Simulation summary

crystal; symmetry; method; remark; result; measured
fluorite IrO2; No. 225; MACE-MPA-0 (machine-learned potential); doubtful: the cell is unstable against strain in DFT; "shear modulus (Hill average) 140.7 GPa; Young's modulus (Hill average) 366.9 GPa; Poisson's ratio (Hill average) 0.304; longitudinal speed of sound in a polycrystal 6.348 km/s; transverse speed of sound in a polycrystal 3.368 km/s; elastic Debye temperature 520.0 K"; -
trigonal Sn3TiS7Se; No. 156; PET-OMat-S+D3(BJ) (machine-learned potential); -; "shear modulus (Hill average) 19.86 GPa; Young's modulus (Hill average) 50.75 GPa; elastic constant C11 128.4 GPa; elastic constant C12 38.37 GPa; elastic constant C13 11.99 GPa; elastic constant C33 35.55 GPa"; -
monoclinic ordered In0.5Ga0.5S; No. 6; PET-MAD-S 1.6+D3(BJ) (machine-learned potential); -; "shear modulus (Hill average) 20.03 GPa; Young's modulus (Hill average) 50.44 GPa"; -
tetragonal Ga2Fe9Si; No. 139; PET-OMat-S (machine-learned potential); -; "shear modulus (Hill average) 56.02 GPa; Young's modulus (Hill average) 146.6 GPa; elastic constant C11 264.1 GPa; elastic constant C12 13.52 GPa; elastic constant C13 118.5 GPa; elastic constant C33 131.6 GPa"; -
rhombohedral ordered HgS0.5Se0.5; No. 166; PET-MAD-S 1.6 (machine-learned potential); -; "shear modulus (Hill average) 15.25 GPa; Young's modulus (Hill average) 42.45 GPa; elastic constant C11 89.28 GPa; elastic constant C12 55.40 GPa; elastic constant C13 50.30 GPa; elastic constant C33 96.38 GPa"; -
rock-salt YSb; -; PET-OMat-S (machine-learned potential); -; "shear modulus (Hill average) 31.30 GPa; Young's modulus (Hill average) 79.81 GPa; elastic constant C11 138.7 GPa; elastic constant C12 19.32 GPa; elastic constant C44 19.70 GPa"; -
TaMoN2; P-3m1; SevenNet-l3i5 (machine-learned potential); -; "shear modulus (Hill average) 78.75 GPa; Young's modulus (Hill average) 212.7 GPa; elastic constant C11 379.1 GPa; elastic constant C12 230.1 GPa; elastic constant C13 111.2 GPa; elastic constant C33 469.2 GPa"; -
cubic BiLi3; No. 225; PET-OMat-S (machine-learned potential); -; "shear modulus (Hill average) 19.58 GPa; Young's modulus (Hill average) 47.41 GPa; elastic constant C11 36.47 GPa; elastic constant C12 22.71 GPa; elastic constant C44 38.12 GPa; Poisson's ratio (Hill average) 0.210"; -
trigonal WTa2CN2; No. 156; SevenNet-l3i5 (machine-learned potential); -; "shear modulus (Hill average) 160.0 GPa; Young's modulus (Hill average) 415.2 GPa; elastic constant C11 533.7 GPa; elastic constant C12 245.2 GPa; elastic constant C13 212.8 GPa; elastic constant C33 675.2 GPa"; -
Hf2Zr3N5; R-3m; PET-OMAD-S (machine-learned potential); -; "shear modulus (Hill average) 142.1 GPa; Young's modulus (Hill average) 358.8 GPa; elastic constant C11 429.1 GPa; elastic constant C12 139.4 GPa; elastic constant C13 186.6 GPa; elastic constant C33 378.9 GPa"; -
trigonal ordered Al0.5Ga0.5P; No. 156; r2SCAN+rVV10; -; "shear modulus (Hill average) 52.77 GPa; Young's modulus (Hill average) 132.6 GPa; elastic constant C11 168.5 GPa; elastic constant C12 59.74 GPa; elastic constant C13 41.24 GPa"; -
InGaNAs; Pmm2; PET-OMat-S (machine-learned potential); -; "shear modulus (Hill average) 29.24 GPa; Young's modulus (Hill average) 78.16 GPa"; -
wurtzite CdTe; -; MS2; -; "shear modulus (Hill average) 13.79 GPa; Young's modulus (Hill average) 37.17 GPa; elastic constant C11 60.05 GPa; elastic constant C12 33.49 GPa; elastic constant C13 27.12 GPa"; "CdTe (F-43m): shear modulus = 13.9 GPa (polycrystal); CdTe (zincblende, F-43m): Young's modulus = 37 GPa"
rhombohedral Al5ScN6; No. 146; SevenNet-l3i5 (machine-learned potential); -; "shear modulus (Hill average) 93.04 GPa; Young's modulus (Hill average) 238.1 GPa; elastic constant C11 324.0 GPa; elastic constant C12 142.2 GPa; elastic constant C13 114.6 GPa; elastic constant C33 251.0 GPa"; -
tetragonal ordered GeS0.5Se0.5; No. 123; DFT-PBE; -; "shear modulus (Hill average) 46.07 GPa; Young's modulus (Hill average) 110.4 GPa; elastic constant C11 119.4 GPa; elastic constant C12 54.38 GPa; elastic constant C13 9.23 GPa; elastic constant C33 163.2 GPa"; -
Li2Al; Cmcm; PET-OMat-S (machine-learned potential); -; "shear modulus (Hill average) 25.97 GPa; Young's modulus (Hill average) 60.90 GPa; Poisson's ratio (Hill average) 0.172; longitudinal speed of sound in a polycrystal 6.879 km/s; transverse speed of sound in a polycrystal 4.328 km/s; elastic Debye temperature 559.3 K"; -